Computed values

* La₃Zn₃As₃N₂ (Pmmn), (1 0 1) surface: r2SCAN+rVV10 (remark: may be polar) surface energy γ 0.9 J/m^2